Computed values

A neutral lanthanum monovacancy (15-fold site) in La$_3$Pd in No. 63 (24-atom host supercell, Pd-rich regime) was studied in r²SCAN, where its defect formation enthalpy ΔH$_f$ equals 1.47 eV.
The (100) surface of YAuO in P4/nmm (7.6 Å film) was studied in HSE06, where its electron affinity equals 3.12 eV.
Within HISS, a (110)-oriented MgFeRhPt surface in No. 216 (8.6 Å thick layer) (remark: doubtful: the cells may be in different spin or electronic states, so their differences needn't come from the stated change) is found to have an electronic density of states near the Fermi level (within about 0.2 eV) of 0.190 states/eV per atom, a spin polarization around the Fermi energy of 3.26 % and a largest single-site spin moment (m$_{max}$) of 3.745 μB.
Within r²SCAN+D3(BJ), a neutral tellurium antisite on the selenium site (next to 6 Sb) in ScSbSeTe$_2$ in No. 12 (supercell size: 30 atoms) is found to have an avg. 1NN radial relaxation around the defect (+ outward, − inward) of 0.083 Å and a displacement d$_{max}$ of the most displaced host atom of 0.088 Å.